DFT results

glassy SiO2 of low density, one CO2 molecule, saddle point at a single cell's diffusion bottleneck, in an Si9O9 ring, centered 2.34 Å from the closest atom of the guest-free glass, closest contact d(C–O) = 2.56 Å | r2SCAN+rVV10 (remark: the glass is a bond-switching model) | 7th highest harmonic frequency from the guest-only partial Hessian 100 cm⁻¹ | 8th highest harmonic frequency from the guest-only partial Hessian 80 cm⁻¹
TiP-type HfAs in P6_3/mmc, r²SCAN geometry | r2SCAN + SOC + Boltzmann transport with a constant mean free path (remark: the same calculation in r2SCAN missed its lab check) | apparent charge-carrier density from the modulus of the mean Hall constant at 295 K 0.403 ×10²² cm⁻³ | Hall mobility per nm of mean free path at 295 K 4.57 cm²/(V s)